First-principles data

ScTiTaNbCN3 in P3m1 by r2SCAN -> energy of formation -1.57 eV/atom
K2PbO3 in Cmc21 by r2SCAN -> energy of formation -1.37 eV/atom
WPO4 in Amm2 by r2SCAN -> energy of formation -1.96 eV/atom
CoAlSi in Cmce by r2SCAN -> energy of formation -0.34 eV/atom
Li2CoBO4 in I-4 by r²SCAN+U -> energy of formation -2.06 eV/atom
Ba3NiTa2O9 in P-3m1 by PBE -> energy of formation -2.71 eV/atom
NiHfS2 in Pnma by r2SCAN -> energy of formation -1.31 eV/atom
Fe2Hf3Ta2O13 in P1 by PBE -> energy of formation -2.69 eV/atom